{"formula": "Ni₆CuB₃", "sg": "P6₃mc", "xc": "PBE", "computed band gap [eV]": 0.00}
{"formula": "rock-salt CaTe", "sg": "Fm-3m", "xc": "r2SCAN+rVV10", "B0 [GPa]": 42, "measured": "bulk modulus 42 GPa (rock-salt)"}
{"formula": "Li₂SrRu₂O₇", "sg": "I4/mmm", "xc": "r2SCAN", "formation energy per atom [eV per atom]": -1.78}
{"formula": "BaLaCuSe₃", "sg": "Cmcm", "xc": "HSE06", "computed band gap [eV]": 2.03}